DFT results

scission of the Si-N bond of Si(NH2)2F-NHSiH3 (a Si3N4 model cluster) by H2PO4⁻ in aqueous solution, 3 further explicit waters, etchant at 1 mol/L, associative path
functional: ωB97M-V/SMD//B3LYP-D4
remark: this method missed its lab check; a structure keeps a stray imaginary mode
ΔG of the product complex vs. separated reactants (25 °C): -53.7 kJ mol⁻¹

aqueous cleavage of the Si-O bond of Si(OSi(OH)3)(OH)2-OSi(OH)3 (a cluster model of SiO2) by HF, 3 further explicit waters, etchant at 1 mol/L, associative path
functional: ωB97M-V/SMD//B3LYP-D4
remark: this method missed its lab check
ΔG of the product complex vs. separated reactants (25 °C): 0.9 kJ mol⁻¹

H2SO4-aided aqueous reaction of water with the SiO2 model cluster SiF3-OSiH3 that breaks the Si–O bond, 3 further explicit waters, etchant at 1 mol/L, its parts already together, associative path
functional: ωB97M-V/C-PCM//B3LYP-D4
remark: this method missed its lab check
ΔG of the product complex vs. separated reactants (25 °C): 48.7 kJ mol⁻¹

aqueous Si–N hydrolysis assisted by H3PO4 at the SiF-NH corner site of a Si4(NH)6 cage cluster model of silicon nitride with the remaining corners capped by H, 3 further explicit waters, etchant at 1 mol/L, associative path
functional: r2SCAN-D4/SMD//B3LYP-D4
remark: this method missed its lab check
ΔG of the product complex vs. separated reactants (25 °C): -131.6 kJ mol⁻¹